First-principles data

crystal, symmetry, functional, remark, result
Sn2As2Te5, "P-3m1, #164", r²SCAN + spin-orbit coupling, "The undoped crystal's own electrons and holes change the coefficient by 10 μV/K or more up to 10¹⁹ per cm³ at 300 K, up to 10²⁰ at 600 K and up to 10²⁰ at 900 K, and the second set's often at heavier doping and lower temperature too. Those values hang on the gap, and on giving electrons and holes the same relaxation time. r2SCAN usually makes a gap too narrow", "undoped Seebeck coefficient (a, 900 K) 27 μV/K; undoped Seebeck coefficient (c, 900 K) 104 μV/K"
AlSiSe, "R-3m, #166", r²SCAN + spin-orbit coupling, -, undoped Seebeck coefficient (900 K) 22 μV/K
TlBa2SbO6, Fm-3m, HSE06 + spin-orbit coupling, -, undoped Seebeck coefficient (600 K) -654 μV/K; undoped Seebeck coefficient (900 K) -434 μV/K
α-AuSe, C2/m, r²SCAN + spin-orbit coupling, "The undoped crystal's own electrons and holes change the coefficient by 10 μV/K or more up to 10²¹ per cm³ at 300 K, up to 10²¹ at 600 K and up to 10²¹ at 900 K, and the second set's often at heavier doping and lower temperature too. Those values, of which some even have their sign reversed, hang on the overlap, and on giving electrons and holes the same relaxation time. r2SCAN can close a real gap. HSE06 gives these bands no gap", "undoped Seebeck coefficient (best conducting, 300 K) -3 μV/K"
Sr2Zn2Sb2O, "P63/mmc, #194", HSE06 + spin-orbit coupling, -, "undoped Seebeck coefficient (c, 600 K) -408 μV/K"
SnN2S2, "C2/m, #12", r²SCAN + spin-orbit coupling, -, undoped Seebeck coefficient (900 K) -430 μV/K
Sr3Al2Sn2, "Immm, #71", HSE06 + spin-orbit coupling, -, "undoped Seebeck coefficient (b, 300 K) 8 μV/K"
ScRhSi2, "Pnma, #62", HSE06 + spin-orbit coupling, -, undoped Seebeck coefficient (300 K) 2 μV/K; undoped Seebeck coefficient (600 K) 4 μV/K; undoped Seebeck coefficient (900 K) 7 μV/K
BaCaSn, "Pnma, #62", r²SCAN + spin-orbit coupling, "The undoped crystal's own electrons and holes change the coefficient by 10 μV/K or more up to 10¹⁹ per cm³ at 600 K and up to 10²⁰ at 900 K, and the second set's often at heavier doping and lower temperature too. Those values, of which some even have their sign reversed, hang on the gap, and on giving electrons and holes the same relaxation time. r2SCAN usually makes a gap too narrow. HSE06 gives these bands a gap of 0.57 eV", "undoped Seebeck coefficient (a, 900 K) -12 μV/K"
CaSn4Se5, Immm, r²SCAN + spin-orbit coupling, "The undoped crystal's own electrons and holes change the coefficient by 10 μV/K or more up to 10¹⁸ per cm³ at 300 K, up to 10¹⁹ at 600 K and up to 10¹⁹ at 900 K, and the second set's often at heavier doping and lower temperature too. Those values hang on the gap, and on giving electrons and holes the same relaxation time. r2SCAN usually makes a gap too narrow. HSE06 gives these bands a gap of 0.23 eV", "undoped Seebeck coefficient (c, 300 K) 46 μV/K; undoped Seebeck coefficient (c, 600 K) -2 μV/K; undoped Seebeck coefficient (c, 900 K) -28 μV/K"
hexagonal Ge2Sb2Te5, -, r²SCAN + spin-orbit coupling, "The undoped crystal's own electrons and holes change the coefficient by 10 μV/K or more up to 10¹⁸ per cm³ at 300 K, up to 10¹⁹ at 600 K and up to 10²⁰ at 900 K, and the second set's often at heavier doping and lower temperature too. Those values hang on the gap, and on giving electrons and holes the same relaxation time. r2SCAN usually makes a gap too narrow. HSE06 gives these bands a gap of 0.25 eV", undoped Seebeck coefficient (300 K) 51 μV/K; undoped Seebeck coefficient (600 K) 88 μV/K; undoped Seebeck coefficient (900 K) 61 μV/K
Zr3Al4C6, "R-3m, #166", HSE06 + spin-orbit coupling, -, "undoped Seebeck coefficient (c, 300 K) -6 μV/K; undoped Seebeck coefficient (c, 900 K) -3 μV/K"
BaS3, "P21212, #18", r²SCAN + spin-orbit coupling, "The undoped crystal's own electrons and holes change the coefficient by 10 μV/K or more up to 10¹⁸ per cm³ at 900 K, and the second set's often at heavier doping and lower temperature too. Those values hang on the gap, and on giving electrons and holes the same relaxation time. r2SCAN usually makes a gap too narrow. HSE06 gives these bands a gap of 1.98 eV", "undoped Seebeck coefficient (a, 600 K) -320 μV/K; undoped Seebeck coefficient (b, 600 K) -852 μV/K; undoped Seebeck coefficient (c, 600 K) -693 μV/K"
BaAgAuSe2, Cmme, HSE06 + spin-orbit coupling, -, undoped Seebeck coefficient (600 K) -35 μV/K
CuIn2AsS2, "I-4m2, #119", HSE06 + spin-orbit coupling, -, undoped Seebeck coefficient (600 K) -399 μV/K; undoped Seebeck coefficient (900 K) -258 μV/K
La3Ta2N5Se2, I4/mmm, HSE06 + spin-orbit coupling, -, undoped Seebeck coefficient (300 K) -471 μV/K